Simulation summary

Compound	Method	Remark	Standard deviation over sites of the reaction energy per H of filling the vacancy from H2 gas (charge 0 when empty and +1 when filled, Fermi level at the conduction band minimum) [eV]	Standard deviation over sites of the reaction energy per H of filling the vacancy from H2 gas (charge +2 when empty and +1 when filled, Fermi level at the conduction band minimum) [eV]
H-occupied O vacancy in amorphous In-La oxide with In:La = 5:1	HSE06 hybrid DFT	a learned potential made the glass; not checked against measurements	0.33	0.14